Calculated properties

Task: estimate the PBEsol result for MgMoN2 (P63/mmc) (+1% uniaxial strain along [11-20]).
Answer: electron effective mass m* 0.59 m₀